Crystal	System	Functional	Remark	Quadrupole coupling C_Q of ¹⁷O [MHz]
a-InGaZnO₄	O atom (bonded to 1 In, 1 Ga and 1 Zn; 2.18 Å from the defect) at an O vacancy holding two H (charge +2; as one H on metal and a hydroxyl; the missing O was bonded to 1 In and 2 Ga; nearest metals Ga at 1.9 Å, Ga at 2.1 Å, In at 2.3 Å, Zn at 2.9 Å and Zn at 3.1 Å)	LAK on r2SCAN geometries	such values missed their lab check; a learned potential made the glass; includes a lasting rearrangement of the glass	3.27